Within r2SCAN, orthorhombic Th-Mn-Co compound ThMnCo4 [Cmmm] is found to have a magnetic moment of 1.53 μB/atom. Within r²SCAN+rVV10, tetragonal lanthanum carbide (LaC) [I4/mmm] is found to have a magnetic moment of 0.47 μB/atom.